First-principles data

crystal & space group & theory & formation enthalpy [eV/atom] & experiment \\
\hline
Hf2Os3Ga2 & I4/mmm & r²SCAN & -0.56 & - \\
tetragonal Rb$_{2}$Li$_{2}$SeS & P4mm & r²SCAN+rVV10 & -1.40 & - \\
rhombohedral Cu$_{9}$Sn$_{8}$Bi$_{3}$ & R-3m & r²SCAN+rVV10 & 0.03 & - \\
orthorhombic SnSi$_{2}$S$_{6}$ & Fdd2 & r²SCAN+rVV10 & -0.64 & - \\
orthorhombic WFeSi & Ama2 & r²SCAN & -0.27 & - \\
orthorhombic BSI & Pca2$_{1}$ & r²SCAN+rVV10 & -0.27 & - \\
monoclinic Ca$_{3}$UO$_{6}$ & P2$_{1}$/c & r²SCAN & -3.40 & Ca3UO6 (phase not stated): formation enthalpy -3305.4 kJ/mol (298.15 K, solution calorimetry) \\
triclinic Ba$_{5}$Hf$_{2}$S$_{11}$ & P-1 & r²SCAN & -1.99 & - \\
Ti2(CN2)N2 & I4/mmm & r²SCAN & -1.05 & - \\
monoclinic HgCdGa$_{3}$As$_{3}$Se$_{2}$ & Cc & r²SCAN & -0.46 & - \\
orthorhombic CsGaC$_{9}$Te$_{2}$ & Fmmm & LDA & -0.18 & - \\
tetragonal Ba$_{2}$Cu$_{4}$ScO$_{3}$ & I4/mmm & r²SCAN & -1.79 & - \\
triclinic Ca$_{6}$La$_{5}$InGa$_{18}$O$_{6}$S$_{36}$ & P1 & HSEsol & -1.55 & - \\
orthorhombic K$_{2}$AgBi & Cmcm & r²SCAN+rVV10 & -0.40 & - \\
orthorhombic TiRuO$_{4}$ & Cmmm & r²SCAN & -2.20 & - \\
monoclinic Lu$_{5}$Bi$_{3}$S$_{12}$ & C2 & r²SCAN+rVV10 & -1.59 & - \\
In(OH)2F & Pmn21 & HSE06+D3 & -1.61 & - \\
rhombohedral Gd$_{2}$VO$_{2}$Se$_{2}$ & R-3m & r²SCAN & -2.68 & - \\
hexagonal SrSn$_{3}$O$_{4}$ & P-62c & HSE06 & -1.66 & - \\
tetragonal Sr$_{5}$Si$_{2}$IF & I4/mcm & r²SCAN & -1.29 & - \\
triclinic TlLa$_{15}$AcIr$_{15}$O$_{48}$ & P1 & r²SCANh & -2.27 & - \\
tetragonal Nb$_{2}$Pt$_{3}$ & I4/mmm & r²SCAN & -0.34 & - \\
rhombohedral Ta$_{2}$BSe$_{2}$ & R-3m & r²SCAN+rVV10 & -0.91 & - \\
monoclinic C$_{3}$Bi$_{2}$Se$_{2}$ & C2/m & r²SCAN & -0.15 & - \\